Within the study of adsorption in HSE06 (starting from r²SCAN's structures), the trigonal Ag5Cl (0001) surface (#164) is found to have a H adsorption energy (HSE06) of 0.00 eV, a CO adsorption energy (HSE06) of -0.01 eV and a HSE06 adsorption energy of H relative to that of CO of 0.00 eV.
Within DFT-PBEsol, monoclinic Rh2TiIn (#12) is found to have a crystallographic density D_x of 9.99 g/cm³ and an electronic density of states at the Fermi level N(E_F) of 0.30 per eV per atom.
Within DFT-HSE06, orthorhombic Tl3NbS4 (#62) is found to have a theoretical band-gap energy of 2.9 eV. Experimentally, Tl3NbS4 (I-43m) has a band gap of 2.58 eV.
the tetragonal Sc3S4 (100) surface (#139) was studied in RPBE, where its RPBE E_ad(CO) equals -0.45 eV.
Within DFT-r2SCAN, tetragonal Hf2ZnGeSb2 (#115) is found to have a formation energy per atom of -0.3 eV per atom.
Within RPBE, the trigonal MgAl2Ge2 (0001) surface (#164) (slab: large) is found to have a DFT (RPBE) adsorption energy for Cl* of -2.21 eV, a RPBE E_ad(OH) of -1.68 eV and a RPBE ΔΔE_ads (Cl − OH) of -0.53 eV.
Within DFT-r2SCAN, triclinic VW11O33 (#1) is found to have a formation energy per atom of -2.3 eV per atom.
Within DFT-r2SCAN, a neutral O-site vacancy in orthorhombic lead metaborate (#56) (O-rich) is found to have a defect formation energy of 5.6 eV.
Within r²SCAN+rVV10, trigonal CdSb2O6 (#162) is found to have a mean atomic volume of 13 Å^3/atom.
Within HSE06, as a correction to r²SCAN, the (010) surface of Sr2LaTaO6 (Pc) is found to have a depth of the HSE06 conduction band minimum below the vacuum level of 0.70 eV and an ionization potential from the HSE06 hybrid functional of 6.46 eV.
LaAc3Fe2Ga2O12 (R32) was studied in DFT-r2SCAN, where its mean atomic volume equals 12 Å^3/atom.
orthorhombic PoO(TeO3) (#46) was studied in a search for surface states (r²SCAN+rVV10) (remark: may differ on a face or cut of like energy), where its theoretical in-gap extent of unoccupied surface states below the bulk CBM equals 0.14 eV, its theoretical extent of occupied surface states into the band gap equals 0.28 eV and its theoretical combined extension of occupied and unoccupied surface states into the gap equals 0.42 eV.
Y2AcS4 (Cmcm) was studied in DFT-PBEsol, where its mean atomic volume equals 24 Å^3/atom.
tetragonal BaSrScGaSnO3 (#129) was studied in DFT-r2SCAN, where its theoretical band-gap energy equals 0.0 eV.
Within r²SCAN+rVV10, Ag4PbCd2SnS8 (P-4) is found to have a total magnetic moment per atom of 0.0 μB/atom.
trigonal Hg2Sc6N3S2 (#164) was studied in DFT-r2SCAN, where its crystallographic density D_x equals 6.32 g/cm³, its energy relative to competing phases equals 43 meV atom⁻¹, its E_coh equals 5.19 eV per atom and its electronic density of states at the Fermi level N(E_F) equals 0.43 per eV per atom.